Within r²SCAN+rVV10, a single Ru adatom on Pt(111) with a quarter monolayer of N (remark: this method missed its lab check on metal adatoms; the adatom is metastable, as it's lower once it enters or rearranges the surface; the program warned about an electronic state; the added element's arrangement is assumed) is found to have an Ead, free-atom reference (negative for exothermic adsorption) of -4.740 eV. Gd on In's site in InAl3P4 [P-43m] (an ordered alloy) was studied in DFT-HSE06, where its stable dopant charge state q (the only one) equals 0.00 e. A Zn atom (bonded to 4 O; 3.73 Å from the defect) at an O vacancy with one H 3.7 Å away (charge -1; as H on metal; the missing O was bonded to 1 In, 1 Ga and 2 Zn; the metals nearest to the vacant site are Ga at 1.2 Å, Ga at 1.7 Å, Ga at 2.8 Å, Zn at 3.0 Å and In at 3.3 Å) in melt-quenched amorphous InGaZnO4 (quench rate 3 K/ps) was studied in LAK on r²SCAN geometries (remark: such values missed their lab check; a learned potential made the glass; it may ionize in a larger cell; metals trap two of the electrons, and in HSE06 such forms are almost never as stable as charge +1), where its zinc-67 quadrupolar coupling C_Q equals -21.9 MHz. An In atom (with a share of the trapped electrons; neighbours O at 2.09, 2.16 and 2.19 Å; nearest metal Zn at 2.71 Å; 2.82 Å from the defect) at an O vacancy holding one H (charge -1; as H on metal; the missing O was bonded to 1 Ga and 3 Zn; nearest metals Zn at 1.7 Å, Ga at 2.1 Å, Zn at 2.5 Å, Zn at 2.8 Å and In at 2.8 Å) in amorphous In-Ga-Zn-O (In:Ga:Zn = 2:1:2) was studied in r²SCAN ΔSCF (remark: not checked against measurements; a learned potential made the glass; it may ionize in a larger cell; metals trap two of the electrons, and in HSE06 such forms are almost never as stable as charge +1; without the cell's charged background, about 0.2 eV higher per unit of positive charge), where its In 3d binding energy relative to the average for indium in the defect-free film equals -0.06 eV. neutral aqueous hydrolysis of MoO2(OH)–OMoO2OH (a cluster mimicking MoO3) at the Mo–O bond (hydrolyzed in pure water, 6 more waters included explicitly) was studied in ωB97M-V/C-PCM//B3LYP-D4 (remark: this method missed its lab check; the change with temperature is unreliable; the metal has fewer neighbors than in many solids, so may react far more easily than its film; the metal may hold too few waters; ωB97M-V's barriers on metals are below measured ones; forms with a further bridge, which can be much lower, were left out), where its log10 k (Eyring, per bond, k in s⁻¹, 80 °C, pure water) equals 8.0 and its log10 k (Eyring, per bond, k in s⁻¹, 160 °C, pure water) equals 8.8. Within DFT (LDA), a 6-layer stack of BN in Ab Ca Ab Bc Ab Bc stacking (site letters run upward through the stack, cations lowercase and anions uppercase) (remark: not checked against measurements) is found to have a mean on-site electrostatic potential of layer 2 with respect to that of layer 1 (layers labeled from the bottom) of -126.4 mV, a mean on-site electrostatic potential of layer 3 with respect to that of layer 2 (layers labeled from the bottom) of 142.6 mV, a mean on-site electrostatic potential of layer 4 with respect to that of layer 3 (layers labeled from the bottom) of 141.6 mV, a mean on-site electrostatic potential of layer 5 with respect to that of layer 4 (layers labeled from the bottom) of -136.6 mV and a mean on-site electrostatic potential of layer 6 with respect to that of layer 5 (layers labeled from the bottom) of 126.2 mV. Within ωB97M-V/SMD//B3LYP-D4, the second intermediate in the aqueous cleavage of the Si-O bond of Si(OH)3-OH by water (helped by H2SO4) (3 further explicit waters, etchant at 1 mol/L, its parts already together, associative path; at this point: adduct) is found to have a Si-O Wiberg bond order (bond to the leaving group) of 0.35, a net atomic charge of the silicon centre from intrinsic atomic orbitals of 1.89 e and a partial charge on the leaving oxygen from intrinsic atomic orbital analysis of -0.70 e. Within RPBE//rev-vdW-DF2, the formation of 2 H* from surface-bound H2 on the (0001) facet of Ru with C2H5 already adsorbed at an areal density of 3.9 nm⁻² (A = 1.02 nm²) (remark: any barrier to entering the layer is left out) is found to have a transition-state level on the energy profile, with the gas-phase reactant as zero of 0.01 eV. Within r²SCAN+rVV10, the etch step *GaCl + Cl2(g) → *GaCl-Cl + Cl (on 1 P), where Cl is shared with Ga (Cl2 splitting its Cl-Cl bond; once the site has reacted with 1 Cl2) on clean GaP(110) surface (in-plane cell area of 1.25 nm²) (remark: not checked against measurements; a barrierless path may exist; a higher saddle may lie on the way; a lower path may exist; the molecule first splits at other atoms; the saddle covers only a later part of the step) is found to have a forward barrier from the starting geometry of the path of 0.96 eV and a TS energy relative to isolated reactants of -2.04 eV. Si substituting for Al at the Σ5 (210)[001] symmetric tilt grain boundary in CsCl-type NiAl (5.45 solute atoms per nm²) was studied in r²SCAN + Landauer transport (remark: this method missed its lab check on pure metals' clean boundaries; may not be converged), where its impurity-induced excess boundary resistance (resistance × area) equals 0.132 fΩ m², its area-specific resistance equals 0.949 fΩ m², its mean reflection coefficient for electrons equals 49.1 % and its G/A (Landauer) equals 0.5174 ×10¹⁵ S/m². amorphous Si2N2O with one added Ir atom (charge +2, Fermi level at the gap centre, ⟨lowest-energy site⟩ averaged over the simulation cells) was studied in r²SCAN+rVV10 on r²SCAN geometries (remark: not checked against measurements; a learned potential made the glass; the guest binds to a flaw of the glass in some cells), where its solution energy with bulk iridium as the reference state equals 5.76 eV and its solution energy relative to a free iridium atom equals -1.82 eV. A Ga atom (in C4H10Ga; bonded to 2 C, and to 2 O of the surface) of reacted GaEt3 (split into C4H10Ga (on O) and C2H5 (on Ga)) on bare (010) face of beta-Ga2O3 (surface coverage 0.73 nm⁻²) was studied in r²SCAN+rVV10 (remark: the surface is metastable, as it has a lower form; other products may be lower), where its d_min(Ga–C) equals 1.96 Å, its longest Ga–C bond length equals 1.98 Å, its length of the shortest bond from gallium to surface oxygen equals 1.92 Å, its longest Ga–O(surf) bond length equals 1.98 Å and its height relative to the topmost heavy atom of the surface before adsorption equals 1.5 Å. An In atom (bonded to 6 O; 3.34 Å from the defect) at interstitial H (charge -1; as a hydroxyl; nearest metals In at 2.5 Å, In at 2.5 Å, In at 2.7 Å, Zn at 2.8 Å and In at 2.9 Å) in amorphous In-Zn oxide (In:Zn = 1:1) was studied in DFT-r2SCAN (remark: not checked against measurements; a learned potential made the glass; it may ionize in a larger cell; metals trap two of the electrons, and in HSE06 such forms are almost never as stable as charge +1; without the cell's charged background, about 0.2 eV higher per unit of positive charge; with the core hole its sign may differ), where its In 1s binding energy shift in the initial-state approximation, relative to the In mean in the pristine film equals -0.16 eV and its initial-state contribution to the In 1s binding energy shift, referenced to the same atom with no defect present equals -0.14 eV. Within r²SCAN+rVV10, the reaction Mg-O + HCl → Mg-Cl + H-O of one molecule with one Mg-O bond in amorphous MgSiO3 (at one 2.35 Å bond picked as typical, with the attacked Mg bonded to 6 O, and the leaving O to 1 Si and 3 Mg at angles of 79°, 113° and 126° to the bond) (remark: this method missed its lab check on reaction energies; a learned potential made the glass; other bonds change too; the search is unsure in glasses with a metal; the molecule splits at another bond first) is found to have a ΔG_rxn (25 °C, each gas at 1 bar) of 1.40 eV, a ΔG_rxn (400 °C, each gas at 1 bar) of 1.99 eV and a ΔG_rxn (900 °C, each gas at 1 bar) of 2.75 eV. Co(EtCp)2 adsorbed on Si-terminated CoSi2(111) precovered with 6.1 Co per nm² (A = 1.49 nm²) was studied in RPBE//rev-vdW-DF2 (remark: the same calculation in rev-vdW-DF2 missed its lab check on clean surfaces), where its adsorption energy E_ads (negative = bound) equals -0.14 eV. Within DFT-HSE06, interstitial C near the interface of Al2O3 on 4H-SiC(0001) (4.0 Å into the amorphous Al2O3 from interface 2, the C face, (000-1), of 4H-SiC against Al2O3, bonded to 1 Al + 2 O at charge +2, bonded to 5 Al at charge -4) (remark: one site in one model; includes a wider rearrangement of the stack; not converged with the cell's size; this method missed its lab check) is found to have a defect level (+2/0) above EV of 4H-SiC of 0.85 eV, an EC − ε(+2/0) of 4H-SiC of 2.29 eV, an ε(+2/0) − E_VBM, a-Al2O3 of 2.93 eV and a thermodynamic transition level (+2/0), energy below the conduction band minimum of amorphous Al2O3 of 2.51 eV. Re_Bi in BiSbTe3 [P2/m] (atomically ordered alloy) was studied in DFT-HSE06 (remark: an unsure finite-size correction; this method missed its lab check on levels), where its zero-phonon line for hole capture in charge state 0 equals 0.45 eV, its relaxation energy for hole capture in charge state 0 equals 0.09 eV, its free-to-bound emission peak (radiative hole capture, initial q = 0) equals 0.36 eV and its PL FWHM (300 K, hole capture, initial charge 0) equals 0.16 eV. Within LAK on r²SCAN geometries, InGaZnO4 (R3m) with Ta on 11.1% of the Zn sites (1.4×10²¹ cm⁻³) (crystal with Ga and Zn in separate layers, periodic array of neutral dopants, at the undoped r2SCAN lattice, site symmetry m, no spin-orbit coupling) (remark: not checked against measurements; another form is close in energy, and other methods may prefer it) is found to have a band center of the lowest majority-spin Ta d-derived CB state above the valence-band maximum of 3.40 eV, a bottom of the lowest majority-spin Ta d level in the conduction band, above the valence band edge of 3.38 eV, a top of the lowest spin-majority Ta d-derived band in the CB, measured from the VBM of 3.42 eV, an occupancy of the lowest majority-spin Ta d resonance in the conduction band of 100 % and a Ta site-projected fraction of the lowest majority-channel Ta d-like CB state of 74 %. Within DFT-r2SCAN, the Mg-decorated coherent Ir(111)/Ru(0001) interface (interfacial solute density of one atom per 0.77 nm², 1:1 surface cells in coincidence at 0°, ruthenium layer strained by 0.5% and 0.5%) (remark: this method missed its lab check; an idealized interface, with no sites tried inside the Ru; the conductor would break within itself first) is found to have a Rice-Wang change in work of separation per solute atom, solute on the Ru fracture surface (negative if embrittling) of 0.05 eV and a ΔW_sep (solute on the Ru fracture surface) of 0.01 J/m2. N on O's site near the interface of monoclinic HfO2(001) on amorphous SiO2 (0.5 Å deep, m-HfO2 side of interface 2, 2×Hf + 1×Si coordinated site) was studied in DFT-r2SCAN (remark: one site in one model; shallow levels aren't counted), where its favoured charge state with the Fermi level at the valence band edge of monoclinic HfO2 equals 2 e and its stable charge state at EF = E_CBM of monoclinic HfO2 equals -1 e. Within r²SCAN-D4/SMD//B3LYP-D4, HF/H3O⁺-mediated Hf–O bond cleavage in Hf(OH)3–OAl(OH)2(H2O) in water, a cluster model of doped or mixed HfO2 (pathway with the new ligand coordinating to the metal first, 3 additional explicit waters, preformed etchant complex at 1 mol/L) (remark: this method missed its lab check; the metal has fewer neighbors than in many solids, so may react far more easily than its film; the metal may hold too few waters; ωB97M-V's barriers on metals are below measured ones; forms with a further bridge, which can be much lower, were left out) is found to have a Gibbs free energy of activation ΔG‡ at 25 °C for the greatest climb from the reactants or any previously reached minimum of 46.9 kJ/mol and a log10 of the per-bond transition state theory rate in s⁻¹ at 25 °C with 1 M preformed etchant complex of 4.6. The etch step (*Si)2(*SiH)SiBr + Br2(g) → (*Si)2SiBr2 + *SiHBr (Br2 breaking the Si-Si dimer bond) on H/Si(100)-(2×1) with H-Si-Si-H dimers (in-plane cell area of 1.18 nm²) was studied in r²SCAN+rVV10 (remark: its k-points omit Γ, so the gap may be too wide; the molecule's second half may instead land elsewhere or escape), where its theoretical thin-slab band gap including surface states with the products adsorbed equals 1.72 eV. Within DFT-HSE06, Ta_i in rhombohedral BaTiO3 (remark: the guest may have taken a host atom's site; this charge state isn't settled) is found to have a r_min(Ta–O), charge state q = +5 of 1.87 Å, a r_min(Ta–O), charge state q = +4 of 1.90 Å and a r_min(Ta–O), charge state q = +3 of 1.89 Å. Within PBEsol ΔSCF on r²SCAN+rVV10 geometries, a C atom (in C14H20HfO; bonded to 2 C and Hf, and to Mo of the surface) of reacted Hf(MeCp)2Me(OMe) (rearranged) on bare (110)-oriented molybdenum surface (surface coverage 0.65 nm⁻²) (remark: not checked against measurements; other products may be lower) is found to have a core-level C 1s binding-energy shift (relative to C bonded to H, 2 C and Hf in gaseous Hf(MeCp)2Me(OMe), a mean over 4 such atoms, after adding the adsorbate-free surface's work function) of -1.69 eV. A Zn atom (with a share of the trapped electrons; neighbours O at 1.92, 1.98 and 2.34 Å; nearest metal Zn at 2.51 Å; 1.62 Å from the defect) at an O vacancy (charge 0; the missing O was bonded to 2 In and 2 Zn; nearest metals Zn at 1.5 Å, Zn at 1.6 Å, In at 2.3 Å, In at 2.6 Å and Zn at 2.9 Å) in a-In-Zn-O (cation ratio In:Zn = 1:2) was studied in DFT-r2SCAN (remark: such values missed their lab check; a learned potential made the glass), where its zinc-67 quadrupolar coupling C_Q equals 32.3 MHz and its quadrupolar asymmetry equals 0.36. Within DFT-r2SCAN, fcc Cu symmetric tilt Σ5 (310)/[001] GB with Cr solute (Cu substitutional site, 2.7 Å off the boundary plane, 1 solute/0.81 nm²) (remark: this method missed its lab check) is found to have an E_seg vs. substitutional solute in bulk Cu (E_seg < 0: segregation favored) of 0.01 eV. Within LAK with a full core hole on r²SCAN geometries, an O atom (neighbours Ga at 1.79 Å (which has 4 O), Zn at 1.97 Å (4 O), In at 2.06 Å (5 O); 2.7 Å from the defect) at an O vacancy (charge +2; the missing O was bonded to 2 Ga and 1 Zn; nearest metals Zn at 2.6 Å, Ga at 2.9 Å, Ga at 3.0 Å, Zn at 3.1 Å and Zn at 3.2 Å) in amorphous In-Ga-Zn-O (In:Ga:Zn = 1:1:2) (smeared by 1 eV, energy axis anchored to the peak position measured for ZnO) (remark: such values missed their lab check; a learned potential made the glass; includes a lasting rearrangement of the glass) is found to have an O K-edge XANES onset energy at σ = 0.25 Mb of 531.86 eV, an O K-edge XAS centroid (528–548 eV) of 538.38 eV, a photon energy of the 1st of 3 absorption maxima at the oxygen K edge of 535.6 eV, a position of the 2nd of 3 oxygen K-edge absorption peaks of 543.6 eV and a position of the 3rd of 3 oxygen K-edge X-ray absorption peaks of 547.0 eV. Within DFT-r2SCAN, the B20 CoSi(001) / 7 atomic planes of N-terminated rock-salt TaN(111) / B20 CoSi(001) junction (bottom-to-top order, 5:12:5 commensurate interface supercell (surface cells per layer), max. strain 2.7%, layer-to-layer twist of close-packed rows 7°, then 7°) (remark: this method missed its lab check; an idealized interface; a layer is distorted or partly rebuilt; counted to the lower form of the bare face) is found to have a Wad at the lower CoSi/TaN interface of 1.22 J/m2 and an adhesion work between TaN and the top CoSi of 1.38 J/m2. gaseous Si(OH)(OtBu) (name: (tert-butoxo)(hydroxo)silicon) was studied in binary-encounter-Bethe (BEB) theory on G0W0 levels//ωB97X-D3(BJ) (remark: this method missed its lab check), where its σ_max (total electron-impact ionization) equals 18.4 Å². Within DFT-HSE06, a copper atom occupying a boron lattice site in cubic boron arsenide [F$\bar{4}$3m] (total spin moment of 1 μB in the -1 charge state and 0 μB in the -2 charge state) (remark: such values missed their lab check) is found to have a structural relaxation energy of the q = -1 state from the atomic positions of the q = -2 state of 0.11 eV, an electron–phonon coupling strength (Huang–Rhys factor) in charge state -1, from the geometry of charge state -2 of 4.7, an effective phonon energy ħΩ in charge state -1, along the -1/-2 configuration coordinate of 23 meV, a structural relaxation energy of the q = -2 state from the atomic positions of the q = -1 state of 0.11 eV, an electron–phonon coupling strength (Huang–Rhys factor) in charge state -2, from the geometry of charge state -1 of 4.7 and an effective phonon energy ħΩ in charge state -2, along the -1/-2 configuration coordinate of 23 meV. Within PBE0-D3(BJ)/SMD//B3LYP-D4, hydrolysis of SiF3–OSi(OSiH3)3 (a cluster mimicking SiO2) at the Si–O bond promoted by H3PO4(aq) (3 additional explicit H₂O, etchant at 1 mol L⁻¹, alternative pathway (associative) rather than the lowest found) (remark: this method missed its lab check; rough, as a constrained structure stands in for a saddle) is found to have a Gibbs free energy of activation ΔG‡ at 25 °C for the greatest climb from the reactants or any previously reached minimum of 45.1 kJ/mol. a V_O carrying 2 extra H atoms near the HfO2/GaN(0001) heterointerface (GaN(0001)/a-HfO2, Ga face, interface 1, distance 0.8 Å into a-HfO2) was studied in DFT-r2SCAN (remark: one site in one model; includes a wider rearrangement of the stack; the passivant doesn't stay bonded at the defect; not checked against measurements), where its total detachment energy of 2 H to free atoms at unchanged charge state +1 equals 3.53 eV.